Simulation summary

[DFT-HSE06] F3Fr2HNi in Fmm2: energy of mixing from Fr2NiH4 and Fr2NiF4 in the I4/mmm structure = -17.94 meV/atom